Simulation summary

Compound & Functional & Remark & Site-to-site standard deviation of the H incorporation energy into the vacancy from H₂ gas, per H, q = +2 (empty) and q = +1 (filled), E_F at the CBM [eV] \\
\hline
single H substituting for one O in amorphous In–Si oxide of composition In:Si = 14:1 & HSE06 (relaxed in HSE06) & a learned potential made the glass; not checked against measurements & 0.25 \\
single H substituting for one O in amorphous In–W oxide of composition In:W = 5:1 & HSE06 (relaxed in HSE06) & a learned potential made the glass; not checked against measurements; only 6 of 12 sites gave a value & 0.31 \\